Computed values

Tantalum on the silicon site at the undissociated screw dislocation in cubic Si (elemental silicon) [Fd-3m] (Burgers vector 1/2⟨110⟩, line along ⟨110⟩, core structure: glide set, reconstructed with a double period, one defect per 15.4 Å of line) was studied in DFT (r2SCAN), where its distance from Ta to its nearest atom (in the bulk, charge 0) equals 2.50 Å, its Löwdin charge of Ta (in the bulk, charge 0) equals 0.65 e, its Hirshfeld moment of Ta (in the bulk, charge 0) equals 0.65 μB and its relaxation volume (in the bulk, charge 0) equals 9.9 Å³.